[r²SCAN] MnPt12Cu3 (P4/mmm): partial DOS of Mn 3d states at EF per eV and Mn atom = 0.24, partial DOS of Pt 5d states at EF per eV and Pt atom = 0.80, partial DOS of Cu 3d states at EF per eV and Cu atom = 0.27
[r2SCAN+rVV10] Ba3MnPuS6 (No. 167): partial DOS of Ba 5d states at EF per eV and Ba atom = 0.027, partial DOS of Mn 3d states at EF per eV and Mn atom = 0.18, partial DOS of Pu 6d states at EF per eV and Pu atom = 0.009, partial DOS of Pu 5f states at EF per eV and Pu atom = 3.35, partial DOS of S 3p states at EF per eV and S atom = 0.096
[r²SCAN] VCrMnIr (No. 216): partial DOS of V 3d states at EF per eV and V atom = 0.84, partial DOS of Cr 3d states at EF per eV and Cr atom = 0.68, partial DOS of Mn 3d states at EF per eV and Mn atom = 0.20, partial DOS of Ir 5d states at EF per eV and Ir atom = 0.45
[r2SCAN+U] MgNi2O4 (No. 63): partial DOS of Ni 3d states at EF per eV and Ni atom = 0.22, partial DOS of O 2p states at EF per eV and O atom = 0.21
[r²SCAN] Mn2FeS4 (No. 74): partial DOS of Mn 3d states at EF per eV and Mn atom = 0.20, partial DOS of Fe 3d states at EF per eV and Fe atom = 0.58, partial DOS of S 3p states at EF per eV and S atom = 0.20
[r²SCAN] Ca2Pd5Pt5 (No. 47): partial DOS of Ca 3d states at EF per eV and Ca atom = 0.090, partial DOS of Pd 4d states at EF per eV and Pd atom = 0.61, partial DOS of Pt 5d states at EF per eV and Pt atom = 0.72
[r²SCAN] YZnGe2 (No. 139): partial DOS of Y 4d states at EF per eV and Y atom = 0.27, partial DOS of Zn 3d states at EF per eV and Zn atom = 0.011, partial DOS of Ge 4s states at EF per eV and Ge atom = 0.025, partial DOS of Ge 4p states at EF per eV and Ge atom = 0.38
[r²SCAN] Ti2IrPt (Cmmm): partial DOS of Ti 3d states at EF per eV and Ti atom = 0.98, partial DOS of Ir 5d states at EF per eV and Ir atom = 0.25, partial DOS of Pt 5d states at EF per eV and Pt atom = 0.21
[r²SCAN] Sr2Pt4AgSi3 (No. 115): partial DOS of Sr 4d states at EF per eV and Sr atom = 0.41, partial DOS of Pt 5d states at EF per eV and Pt atom = 0.33, partial DOS of Ag 4d states at EF per eV and Ag atom = 0.086, partial DOS of Si 3p states at EF per eV and Si atom = 0.56
[r²SCAN] ScRuGa5 (P4/mmm): partial DOS of Sc 3d states at EF per eV and Sc atom = 0.45, partial DOS of Ru 4d states at EF per eV and Ru atom = 0.64, partial DOS of Ga 4s states at EF per eV and Ga atom = 0.033, partial DOS of Ga 4p states at EF per eV and Ga atom = 0.21
[r²SCAN] ScFeZn4 (No. 216): partial DOS of Sc 3d states at EF per eV and Sc atom = 0.58, partial DOS of Fe 3d states at EF per eV and Fe atom = 1.24, partial DOS of Zn 3d states at EF per eV and Zn atom = 0.009
[r²SCAN] TmPd2Si2 (No. 139): partial DOS of Tm 5d states at EF per eV and Tm atom = 0.56, partial DOS of Pd 4d states at EF per eV and Pd atom = 0.31, partial DOS of Si 3p states at EF per eV and Si atom = 0.32
[r²SCAN] MgPd2PtB (No. 123): partial DOS of Pd 4d states at EF per eV and Pd atom = 0.40, partial DOS of Pt 5d states at EF per eV and Pt atom = 0.37, partial DOS of B 2p states at EF per eV and B atom = 0.55
[r²SCAN] Sr2YZrO6 (No. 14): partial DOS of Sr 4d states at EF per eV and Sr atom = 0.061, partial DOS of Y 4d states at EF per eV and Y atom = 0.037, partial DOS of Zr 4d states at EF per eV and Zr atom = 0.022, partial DOS of O 2p states at EF per eV and O atom = 1.04
[r²SCAN] Mg2NiGa2 (No. 12): partial DOS of Ni 3d states at EF per eV and Ni atom = 0.38, partial DOS of Ga 4s states at EF per eV and Ga atom = 0.059, partial DOS of Ga 4p states at EF per eV and Ga atom = 0.48
[r2SCAN+U] UW3O11 (No. 51): partial DOS of U 6d states at EF per eV and U atom = 0.005, partial DOS of U 5f states at EF per eV and U atom = 0.097, partial DOS of W 5d states at EF per eV and W atom = 0.27, partial DOS of O 2p states at EF per eV and O atom = 0.019